Computed values

- Ta₅VN₆ in P-6, under uniaxial strain of -0.5% in the [1-100] direction: DFT (r2SCAN) volume per atom 11.1 Å³ per atom